Calculated properties

Q: What does DFT-PBEsol give for erbium niobate [I-4m2]?
A: The magnetization M is 0.5 μB/atom.

Q: What does DFT-PBE give for ZrFe2SrO6 [P4/mmm]?
A: The magnetization M is 0.5 μB/atom.

Q: What does DFT-PBEsol give for NiCoHfSi2 [I-4m2] ((100) biaxial strain, ε_∥ = +1.5%, ε_⊥ = 0)?
A: The magnetization M is 0.1 μB/atom.

Q: What does PBE+U give for RbNiSnO4 [Pnma]?
A: The magnetization M is 0.0 μB/atom.

Task: estimate the DFT-PBEsol result for CoMnSr2O6 [P4/mmm].
Answer: magnetization M 0.5 μB/atom

Task: estimate the revPBE result for BiFeS3 [R3m] (at 8 GPa) (remark: doubtful).
Answer: magnetization M 0.3 μB/atom

Task: estimate the DFT-PBEsol result for MnFeCo [P3m1] (+1.6% uniaxial strain along [11-20]) (remark: doubtful).
Answer: magnetization M 0.1 μB/atom

Task: estimate the DFT-PBE result for rhombohedral chromium tribromide.
Answer: magnetization M 0.8 μB/atom
Experimentally, CrBr3 (R-3) has a saturation moment per atom of 0.75 μB (extrapolated to 0 K).

Q: What does DFT-r2SCAN give for Ru2SrBaO6 [Imm2] (under biaxial strain of -2% in the (001) plane)?
A: The magnetization M is 0.4 μB/atom.

Task: estimate the DFT-PBEsol result for MnInSrO4 [I4mm] (remark: not the ground state).
Answer: magnetization M 0.5 μB/atom

Task: estimate the DFT-PBEsol result for FeSrNO2 [P4/mmm] (external pressure of 2.5 GPa).
Answer: magnetization M 0.4 μB/atom

Q: What does DFT (LDA) give for VInS2Se2 [Cm]?
A: The magnetization M is 0.3 μB/atom.